DFT results

Calculations on silicon substituting for aluminum (next to 2 P and 2 Sb) in Al₃P₂Sb in I4̄m2 (substituted fraction x = 1/15) with PBEsol yield a ΔE_sub of 1.42 eV.
Calculations on boron substituting for aluminum in ScIn₂Al₂N₅ in Imm2 (substituted fraction x = 1/10) with r2SCAN yield a ΔE_sub of 2.92 eV.
Calculations on Zn substituting for In (site 4 of 4) in AuAgIn in P3m1 (1 in 16) with r²SCAN+SOC (remark: doubtful: it includes the strain energy of another functional's geometry) yield a ΔE_sub of 0.03 eV.
With r2SCAN, we obtain for silicon substituting for germanium in Ca₂Cu₃Ge in P6₃/mmc (substituted fraction x = 1/6) a ΔE_sub of 0.10 eV.
With SG4, we obtain for tin substituting for magnesium in layered hexagonal MgMoN₂ (substituted fraction x = 1/8) a ΔE_sub of 5.38 eV.
Calculations on cadmium substituting for boron in MnB₂GeO₆ in R3̄ (substituted fraction x = 1/8) with r2SCAN yield a ΔE_sub of 6.59 eV.
With PBEsol, we obtain for tin substituting for gallium in ordered Zr₂Ga₀.₅Al₀.₅ in P4/mcc (substituted fraction x = 1/4) a ΔE_sub of -0.07 eV.
Calculations on chlorine substituting for oxygen in LiBi₃O₄At₂ in C2 (substituted fraction x = 1/12) with MS-PBEl (remark: doubtful: it includes the strain energy of another functional's geometry) yield a ΔE_sub of 2.43 eV.
With PBEsol, we obtain for As substituting for Se (next to 1 Cu and 1 Nb) in KCu2NbSe4 in Pm (1 in 16) (remark: doubtful) a ΔE_sub of 1.94 eV.
With HSE06, we obtain for aluminum substituting for platinum (next to 1 Au, 10 Pt and 1 Sn) in Pt₄AuSn in P2₁/m (substituted fraction x = 1/16) a ΔE_sub of -2.28 eV.
With optB88-vdW, we obtain for chlorine substituting for selenium in BaAg₂SiSe₂Te₂ in C2 (substituted fraction x = 1/8) (remark: doubtful: it includes the strain energy of another functional's geometry) a ΔE_sub of 0.15 eV.
Calculations on beryllium substituting for germanium in argutite (germanium dioxide) (substituted fraction x = 1/16) with SCAN+rVV10 (remark: doubtful: it includes the strain energy of another functional's geometry) yield a ΔE_sub of 3.06 eV.